According to r2SCAN+rVV10, tin-doped wurtzite ZnO (2.08% of the cation sites) with 2.08% compensating cation vacancies (zero stress, one Zn46SnO48 special quasirandom structure (SQS)) has a volume per cation site of 23.53 Å^3, an axial ratio c/a of 1.600 and a mean wurtzite internal parameter u of 0.3865.